Computed values

When the band of the Hf-O stretch of OH bonded to Hf and In (one mode per cell) at the reacting site after the step Hf-O-H* + InMe3 → Hf-O-InMe2* + CH4 (earlier: HfCl4 binds at O-H and loses Cl as HCl, then H2O replaces the grafted group's Cl with OH, releasing HCl (three times)) on α-cristobalite SiO2(101) with 4.9 single silanols per nm² (1.6 nm² cell) is calculated with GGA-PBEsol (remark: such values missed their lab check in r2SCAN+rVV10; noisy force constants; the product may have lower forms), the ω$_{harm}$ is 550 cm-1.